DFT results

SrAl<sub>4</sub>O<sub>7</sub> [Pmn2<sub>1</sub>, No. 31] by r2SCAN -> vib. free energy (50 K) 84 meV per atom, vib. free energy (100 K) 83 meV per atom, vib. free energy (200 K) 74 meV per atom, vib. free energy (298 K) 60 meV per atom, vib. free energy (600 K) -16 meV per atom, vib. free energy (1000 K) -170 meV per atom
FeV<sub>3</sub>O<sub>8</sub> [Cm, No. 8] by r2SCAN+U -> vib. free energy (50 K) 73 meV per atom, vib. free energy (100 K) 73 meV per atom, vib. free energy (200 K) 66 meV per atom, vib. free energy (298 K) 52 meV per atom, vib. free energy (600 K) -25 meV per atom, vib. free energy (1000 K) -182 meV per atom
K3NaMo2O8 [C2/c] by r2SCAN -> vib. free energy (50 K) 57 meV per atom, vib. free energy (100 K) 53 meV per atom, vib. free energy (200 K) 37 meV per atom, vib. free energy (298 K) 12 meV per atom, vib. free energy (600 K) -103 meV per atom, vib. free energy (1000 K) -311 meV per atom
Mg2(SO3)(SO4) [P-1] by r2SCAN -> vib. free energy (50 K) 89 meV per atom, vib. free energy (100 K) 88 meV per atom, vib. free energy (200 K) 80 meV per atom, vib. free energy (298 K) 65 meV per atom, vib. free energy (600 K) -11 meV per atom, vib. free energy (1000 K) -164 meV per atom
Ca<sub>5</sub>GeBr<sub>12</sub> [C2/m, No. 12] by r2SCAN+rVV10 -> vib. free energy (50 K) 21 meV per atom, vib. free energy (100 K) 14 meV per atom, vib. free energy (200 K) -13 meV per atom, vib. free energy (298 K) -52 meV per atom, vib. free energy (600 K) -216 meV per atom, vib. free energy (1000 K) -493 meV per atom
CuMgP2O7 [P-1] by r2SCAN -> vib. free energy (50 K) 93 meV per atom, vib. free energy (100 K) 92 meV per atom, vib. free energy (200 K) 85 meV per atom, vib. free energy (298 K) 73 meV per atom, vib. free energy (600 K) 2 meV per atom, vib. free energy (1000 K) -142 meV per atom
Cs<sub>2</sub>VF<sub>4</sub> [I4/mmm, No. 139] by r2SCAN+U -> vib. free energy (50 K) 35 meV per atom, vib. free energy (100 K) 31 meV per atom, vib. free energy (200 K) 11 meV per atom, vib. free energy (298 K) -18 meV per atom, vib. free energy (600 K) -150 meV per atom, vib. free energy (1000 K) -384 meV per atom
Li<sub>2</sub>CeP<sub>2</sub> [P-3m1, No. 164] by r2SCAN -> vib. free energy (50 K) 45 meV per atom, vib. free energy (100 K) 43 meV per atom, vib. free energy (200 K) 31 meV per atom, vib. free energy (298 K) 10 meV per atom, vib. free energy (600 K) -96 meV per atom, vib. free energy (1000 K) -294 meV per atom
Y<sub>3</sub>IrO<sub>6</sub> [R-3, No. 148] by r2SCAN -> vib. free energy (50 K) 61 meV per atom, vib. free energy (100 K) 60 meV per atom, vib. free energy (200 K) 50 meV per atom, vib. free energy (298 K) 33 meV per atom, vib. free energy (600 K) -57 meV per atom, vib. free energy (1000 K) -232 meV per atom
SrBi<sub>3</sub> [Pm-3m, No. 221] by r2SCAN+rVV10 -> vib. free energy (50 K) 8 meV per atom, vib. free energy (100 K) -4 meV per atom, vib. free energy (200 K) -46 meV per atom, vib. free energy (298 K) -100 meV per atom, vib. free energy (600 K) -311 meV per atom, vib. free energy (1000 K) -650 meV per atom
LiBeN [P2<sub>1</sub>/c, No. 14] by r2SCAN -> vib. free energy (50 K) 102 meV per atom, vib. free energy (100 K) 102 meV per atom, vib. free energy (200 K) 99 meV per atom, vib. free energy (298 K) 91 meV per atom, vib. free energy (600 K) 39 meV per atom, vib. free energy (1000 K) -81 meV per atom
SrHPO<sub>3</sub>·H<sub>2</sub>O [P2<sub>1</sub>/c, No. 14] by r2SCAN+rVV10 -> vib. free energy (50 K) 151 meV per atom, vib. free energy (100 K) 150 meV per atom, vib. free energy (200 K) 141 meV per atom, vib. free energy (298 K) 127 meV per atom, vib. free energy (600 K) 58 meV per atom, vib. free energy (1000 K) -79 meV per atom
Cu2ZnSiSeS3 [Cm] by r2SCAN -> vib. free energy (50 K) 41 meV per atom, vib. free energy (100 K) 37 meV per atom, vib. free energy (200 K) 21 meV per atom, vib. free energy (298 K) -5 meV per atom, vib. free energy (600 K) -126 meV per atom, vib. free energy (1000 K) -345 meV per atom
ReO<sub>3</sub>F [P2/c, No. 13] by r2SCAN+rVV10 -> vib. free energy (50 K) 75 meV per atom, vib. free energy (100 K) 73 meV per atom, vib. free energy (200 K) 62 meV per atom, vib. free energy (298 K) 43 meV per atom, vib. free energy (600 K) -47 meV per atom, vib. free energy (1000 K) -221 meV per atom
SrSnSi<sub>3</sub>O<sub>9</sub> [P-6c2, No. 188] by r2SCAN -> vib. free energy (50 K) 89 meV per atom, vib. free energy (100 K) 88 meV per atom, vib. free energy (200 K) 80 meV per atom, vib. free energy (298 K) 66 meV per atom, vib. free energy (600 K) -8 meV per atom, vib. free energy (1000 K) -158 meV per atom
Fe<sub>3</sub>TiO<sub>6</sub> [P1, No. 1] by r2SCAN+U -> vib. free energy (50 K) 66 meV per atom, vib. free energy (100 K) 65 meV per atom, vib. free energy (200 K) 58 meV per atom, vib. free energy (298 K) 44 meV per atom, vib. free energy (600 K) -37 meV per atom, vib. free energy (1000 K) -200 meV per atom
InSbSe<sub>3</sub> [Pnma, No. 62] by r2SCAN+rVV10 -> vib. free energy (50 K) 22 meV per atom, vib. free energy (100 K) 15 meV per atom, vib. free energy (200 K) -12 meV per atom, vib. free energy (298 K) -50 meV per atom, vib. free energy (600 K) -211 meV per atom, vib. free energy (1000 K) -484 meV per atom
Ca2Bi [I4/mmm] by r2SCAN+rVV10 -> vib. free energy (50 K) 21 meV per atom, vib. free energy (100 K) 15 meV per atom, vib. free energy (200 K) -11 meV per atom, vib. free energy (298 K) -49 meV per atom, vib. free energy (600 K) -209 meV per atom, vib. free energy (1000 K) -481 meV per atom
CeH2CP2O6 [C2/m] by r2SCAN+U -> vib. free energy (50 K) 128 meV per atom, vib. free energy (100 K) 127 meV per atom, vib. free energy (200 K) 120 meV per atom, vib. free energy (298 K) 107 meV per atom, vib. free energy (600 K) 42 meV per atom, vib. free energy (1000 K) -92 meV per atom
CaFeO2 [P-421m] by r2SCAN+U -> vib. free energy (50 K) 55 meV per atom, vib. free energy (100 K) 54 meV per atom, vib. free energy (200 K) 44 meV per atom, vib. free energy (298 K) 26 meV per atom, vib. free energy (600 K) -68 meV per atom, vib. free energy (1000 K) -250 meV per atom
ZnRh<sub>2</sub>O<sub>4</sub> [Fd-3m, No. 227] by r2SCAN -> vib. free energy (50 K) 72 meV per atom, vib. free energy (100 K) 70 meV per atom, vib. free energy (200 K) 64 meV per atom, vib. free energy (298 K) 50 meV per atom, vib. free energy (600 K) -27 meV per atom, vib. free energy (1000 K) -184 meV per atom
ScIn(AsO<sub>4</sub>)<sub>2</sub> [I-4m2, No. 119] by r2SCAN -> vib. free energy (50 K) 75 meV per atom, vib. free energy (100 K) 73 meV per atom, vib. free energy (200 K) 65 meV per atom, vib. free energy (298 K) 50 meV per atom, vib. free energy (600 K) -32 meV per atom, vib. free energy (1000 K) -195 meV per atom
CuAlCl<sub>4</sub> [Pna2<sub>1</sub>, No. 33] by r2SCAN+rVV10 -> vib. free energy (50 K) 36 meV per atom, vib. free energy (100 K) 31 meV per atom, vib. free energy (200 K) 9 meV per atom, vib. free energy (298 K) -22 meV per atom, vib. free energy (600 K) -160 meV per atom, vib. free energy (1000 K) -401 meV per atom
Mn<sub>2</sub>HfSe<sub>6</sub> [C2/m, No. 12] by r2SCAN+rVV10 -> vib. free energy (50 K) 29 meV per atom, vib. free energy (100 K) 24 meV per atom, vib. free energy (200 K) 4 meV per atom, vib. free energy (298 K) -28 meV per atom, vib. free energy (600 K) -167 meV per atom, vib. free energy (1000 K) -412 meV per atom